Computed values

crystal, case, method, remark, +6/+5 thermodynamic transition level with respect to the VBM of bixbyite In2O3 [eV]
C_O near the a-Al2O3/bixbyite In2O3(001) interface, 0.4 angstroms inside the Al2O3 (amorphous) from interface 1, TASK, one site in one model; a metastable level in HSE06; the defect moves or rebonds away from this site; includes a wider rearrangement of the stack; the same calculation in HSE06 missed its lab check, 1.38